Computed values

r2SCAN+rVV10 predicts that LiLuSn2Se4 (space group Cmmm) has a net moment of 0.0 μB per atom.
r2SCAN+rVV10 predicts that HgIn2NbF6 (space group R-3) has a net moment of 0.0 μB per atom.
r2SCAN+rVV10 gives Y3GaBr3 (space group Pm-3m) a volume of 27 Å³ per atom.
r²SCAN predicts that SrPbS2 (space group I41/amd) has a volume of 27 Å³ per atom.
a calculation of effective masses (r2SCAN on HSE06's structure, without spin-orbit coupling) gives NaLuS2 (space group R-3m) a hole mass in the lightest direction of 0.60 mₑ, a hole mass in the heaviest direction of 4.84 mₑ, a holes' distance to the next band at their edge of 0.00 eV, a least vertical distance from the electrons' band to the next, near its edge, in r2SCAN of 2.69 eV and a holes' least distance to the next band, among the states near their edge of 0.00 eV.
r2SCAN+rVV10 predicts that MgPtSi (space group Pnma) has an energy of formation of -0.8 eV per atom.
r²SCAN predicts that LaNi4Ga (space group P-6m2) has a resistivity at 300 K of 27 μΩ cm.
DD-r2SCANH with spin-orbit coupling gives CaMg2SbN (space group P4/mmm) a calculated band gap of 0.6 eV.
HSE gives TlBiGe2Se6 (space group P1) a calculated band gap of 2.0 eV.
Boltzmann equation in PET-MAD, on a structure that the potential relaxed and DFT didn't predicts that ScThF7 (space group Cmme) (temperature: 300) has a share of the lattice thermal conductivity that is tunnelling between modes at 300 K by the Boltzmann equation in a learned potential of 14 %, a share of the heat-carrying phonons' scattering that is by four-phonon collisions at 300 K by the Boltzmann equation in a learned potential of 17 % and a free path beyond which half of the heat is carried at 300 K by the Boltzmann equation in a learned potential of 12.6 nm.
r²SCAN gives YbPdH3 (space group Pm-3m) a density of 9.32 g/cm³, a cohesive energy of 3.19 eV/atom and a states at Fermi level of 0.26 per eV per atom.
DD-RSH-CAM with spin-orbit coupling predicts that CsAgBr2 (space group Cmcm) has a calculated band gap of 4.9 eV.
HSE predicts that cuprite Cu2O has a calculated least direct gap of 1.96 eV, a density of 6.06 g/cm³ and an energy above competing phases of -14 meV/atom. Measurements on it find a band gap of 2.0 eV (bulk) and a density of 6 g/cm³ (cubic, 298 K).
r²SCAN gives Sc2TlC (space group R-3m) a net moment of 0.0 μB per atom.
Boltzmann equation in PET-OMat (on a structure that the potential relaxed and DFT didn't) predicts that CdZrV2O8 (space group I-4) (temperature: 300) has a mean lattice thermal conductivity at 300 K by the Boltzmann equation in a learned potential of 2.70 W/(m K), a lattice thermal conductivity in its best direction at 300 K by the Boltzmann equation in a learned potential of 3.10 W/(m K), a lattice thermal conductivity in its worst direction at 300 K by the Boltzmann equation in a learned potential of 1.90 W/(m K), a ratio of the best direction's lattice thermal conductivity to the worst's at 300 K by the Boltzmann equation in a learned potential of 1.60, a mean lattice thermal conductivity with one isotope of each element at 300 K by the Boltzmann equation in a learned potential of 2.70 W/(m K) and a mean width of the phonons, as a share of their frequency, at 300 K by the Boltzmann equation in a learned potential of 3.8 %.
r2SCAN+rVV10 gives NaCl3 (space group Pnma) an energy above competing phases of 41 meV/atom.
r2SCAN, from the optical spectrum gives CaCd2 (space group Imma) a plasma energy of the free electrons of 4.82 eV.
r²SCAN gives SrC4O4 (space group C2/c) an electronic permittivity of 3.00, a lowest optical vibration at Γ of 52 cm⁻¹ and a highest vibration at Γ, with the longitudinal shift of 1837 cm⁻¹.
TASK predicts that alpha-GaF3 has a calculated band gap of 7.9 eV. Measurements on it find a band gap of 9.8 eV.
r²SCAN predicts that MgMo2CH4 (space group R-3m) has a net moment of 0.0 μB per atom.
r²SCAN gives Pb2CdWO6 (space group R3) a volume of 14 Å³ per atom.
r²SCAN predicts that La2CeO5 (space group R-3m) (spin-paired calculation) has a calculated least direct gap of 2.32 eV.
r2SCAN+rVV10 gives RbTaOCl4 (space group P4) an energy of formation of -2.2 eV per atom.
r2SCAN+rVV10 gives Mg2TeI2 (space group R-3m) a net moment of 0.0 μB per atom.
r2SCAN+rVV10 predicts that YAlCO (space group R-3m) has a net moment of 0.0 μB per atom.
HSE predicts that IrSnAs (space group P21/c) has an energy of formation of -0.4 eV per atom.
HSE gives LiAlS2 (space group I-42d) a calculated band gap of 4.5 eV.
GGA-PBE predicts that Zr3SnN (space group P63/mmc) has a density of 7.22 g/cm³, an energy above competing phases of 98 meV/atom, a cohesive energy of 6.32 eV/atom and a states at Fermi level of 1.10 per eV per atom.
r2SCAN+rVV10 gives MoO3·2H2O (space group P21) a net moment of 0.0 μB per atom.
r²SCAN predicts that La4Pt2Au (space group C2/c) has a net moment of 0.0 μB per atom.
GGA-PBEsol gives Zr5GeSb3 (space group P63/mcm) a mean linear thermal expansion at 300 K in the full quasi-harmonic approximation by PBEsol of 9.7 10⁻⁶/K and a share of the other modes' expansion at 300 K that stiffening modes cancel, by PBEsol of 0.0 %.
r²SCAN gives t-ZrO2 a static permittivity of 56. In experiments on ZrO2 (P42/nmc), the static permittivity is 26 (tetragonal, ceramic, 298 K, at 100 kHz).